{"compound": "Hf2ZrTiN4", "space_group": "P3m1", "system": "oxygen-for-nitrogen substitution (O_N) (next to 6 Hf), on 1 of 16 sublattice sites", "method": "DFT (LDA)", "remark": "doubtful: it includes the strain energy of another functional's geometry", "substitution energy [eV]": -1.69}
{"compound": "Ba2BiTaO6", "space_group": "R-3", "system": "Rb substituting for Ba, 1 in 6", "method": "MACE-MPA-0 (machine-learned potential)", "substitution energy [eV]": 2.75}